DFT results

Crystal, Space group, Method, net magnetic moment μ [μB/atom]
WCo8, No. 139, DFT (r2SCAN), 1.39